DFT results

## amorphous Al2O3 with 7.2 OH per nm², reaction OH* + tBuCOOH → O2CtBu* + H2O (tBuCOOH = pivalic acid), 1.11 nm² cell
r²SCAN+rVV10 results
remark: one patch of a glass that a learned potential made; other bonds change too; the slab has a lower form
d_Al-O (new bond, product state): 1.84 angstrom